DFT results

## orthorhombic WTiSi₂ (space group Pmc2₁, No. 26)
LAK results
density of states within about 0.2 eV of the Fermi level: 0.654 states/eV per atom